Calculations on TaAgAl<sub>2</sub> [#123] with r2SCAN yield an ε<sub>2</sub> at 3 eV excluding the intraband (Drude) term of 17 and an ε<sub>2</sub> at 5 eV excluding the intraband (Drude) term of 10.
Calculations on Sr2Au2Sb [Immm] with r2SCAN+rVV10 yield an ε<sub>2</sub> at 3 eV excluding the intraband (Drude) term of 8.7 and an ε<sub>2</sub> at 5 eV excluding the intraband (Drude) term of 5.4.
With r2SCAN, we obtain for Sr<sub>2</sub>Zn<sub>5</sub>In [#63] an ε<sub>2</sub> at 0.5 eV excluding the intraband (Drude) term of 107, an ε<sub>2</sub> at 0.75 eV excluding the intraband (Drude) term of 63, an ε<sub>2</sub> at 1 eV excluding the intraband (Drude) term of 46, an ε<sub>2</sub> at 1.25 eV excluding the intraband (Drude) term of 27, an ε<sub>2</sub> at 1.5 eV excluding the intraband (Drude) term of 19 and an ε<sub>2</sub> at 2 eV excluding the intraband (Drude) term of 17.
Calculations on La<sub>3</sub>YIn [#63] with r2SCAN yield an ε<sub>2</sub> at 3 eV excluding the intraband (Drude) term of 9.4 and an ε<sub>2</sub> at 5 eV excluding the intraband (Drude) term of 5.1.
Calculations on BaPd<sub>6</sub>Ga<sub>4</sub> [#187] with r2SCAN yield an ε<sub>2</sub> at 3 eV excluding the intraband (Drude) term of 12 and an ε<sub>2</sub> at 5 eV excluding the intraband (Drude) term of 5.7.
Calculations on MgIn<sub>2</sub>As<sub>2</sub> [#194] with r2SCAN yield an ε<sub>2</sub> at 0.5 eV excluding the intraband (Drude) term of 0.37, an ε<sub>2</sub> at 0.75 eV excluding the intraband (Drude) term of 0.37, an ε<sub>2</sub> at 1 eV excluding the intraband (Drude) term of 0.34, an ε<sub>2</sub> at 1.25 eV excluding the intraband (Drude) term of 0.81, an ε<sub>2</sub> at 1.5 eV excluding the intraband (Drude) term of 2.4 and an ε<sub>2</sub> at 2 eV excluding the intraband (Drude) term of 8.2.
With r2SCAN+rVV10, we obtain for ordered SnTe<sub>0.5</sub>Se<sub>0.25</sub>S<sub>0.25</sub> [#10] an ε<sub>2</sub> at 0.5 eV excluding the intraband (Drude) term of 11, an ε<sub>2</sub> at 0.75 eV excluding the intraband (Drude) term of 16, an ε<sub>2</sub> at 1 eV excluding the intraband (Drude) term of 28, an ε<sub>2</sub> at 1.25 eV excluding the intraband (Drude) term of 34, an ε<sub>2</sub> at 1.5 eV excluding the intraband (Drude) term of 46 and an ε<sub>2</sub> at 2 eV excluding the intraband (Drude) term of 55.
With r2SCAN, we obtain for Pd<sub>6</sub>InSb<sub>2</sub> [#189] an ε<sub>2</sub> at 3 eV excluding the intraband (Drude) term of 9.4 and an ε<sub>2</sub> at 5 eV excluding the intraband (Drude) term of 6.7.
With r2SCAN, we obtain for Pd<sub>6</sub>InAs [#123] an ε<sub>2</sub> at 3 eV excluding the intraband (Drude) term of 13 and an ε<sub>2</sub> at 5 eV excluding the intraband (Drude) term of 5.9.
With r2SCAN, we obtain for Y<sub>6</sub>PtP<sub>2</sub>Se<sub>3</sub> [#12] an ε<sub>2</sub> at 0.5 eV excluding the intraband (Drude) term of 48, an ε<sub>2</sub> at 0.75 eV excluding the intraband (Drude) term of 27, an ε<sub>2</sub> at 1 eV excluding the intraband (Drude) term of 16, an ε<sub>2</sub> at 1.25 eV excluding the intraband (Drude) term of 9.6, an ε<sub>2</sub> at 1.5 eV excluding the intraband (Drude) term of 5.9 and an ε<sub>2</sub> at 2 eV excluding the intraband (Drude) term of 4.3.
Calculations on CaZrZn<sub>2</sub> [#123] with r2SCAN yield an ε<sub>2</sub> at 3 eV excluding the intraband (Drude) term of 11 and an ε<sub>2</sub> at 5 eV excluding the intraband (Drude) term of 5.3.
With r2SCAN, we obtain for NbVC2 [R-3m] an ε<sub>2</sub> at 3 eV excluding the intraband (Drude) term of 19 and an ε<sub>2</sub> at 5 eV excluding the intraband (Drude) term of 13.